At the r2SCAN+rVV10 level, Tl5SrTiVS8 (P21) shows a bulk modulus of 25 GPa. According to r2SCAN meta-GGA, the Ta-Pt-Ga compound TaPtGa (F-43m, No. 216) has a bulk modulus of 194 GPa. According to r2SCAN+rVV10, thallium niobium selenide (TlNbSe3) (Cmc2_1, No. 36) has a bulk modulus of 33 GPa. According to r2SCAN meta-GGA, Li2ZrTiPt2Ga2 (R3m, No. 160) has a bulk modulus of 144 GPa. According to DFT (PBEsol), lithium gallium titanium oxide (LiGaTi2O6) (C2/m, No. 12) has a bulk modulus of 123 GPa. According to r2SCAN+rVV10, cesium tin bismuth phosphide (Cs5SnBiP2) (P2_1/c, No. 14) has a bulk modulus of 16 GPa. At the DFT (PBEsol) level, the Sc-Pt-Sn compound ScPt4Sn5 (P-6m2, No. 187) shows a bulk modulus of 123 GPa. According to r2SCAN+rVV10, Mg3H4O (P3m1) has a bulk modulus of 35 GPa. According to r2SCAN meta-GGA, Ge5Si (Pbam, No. 55) has a bulk modulus of 72 GPa. According to r2SCAN meta-GGA, the Ni-Pd-Zn-Al compound NiPd2ZnAl2 (Pmc2_1, No. 26) has a bulk modulus of 168 GPa. According to r2SCAN+rVV10, scandium telluride (ScTe) (P-6m2, No. 187) has a bulk modulus of 68 GPa. At the r2SCAN meta-GGA level, beryllium oxide (BeO) (P6_3mc, No. 186) shows a bulk modulus of 225 GPa. Measurements on BeO (wurtzite, P63mc) find a bulk modulus of 224.4 GPa (298 K, adiabatic, Hill average from single-crystal constants, ultrasonic pulse).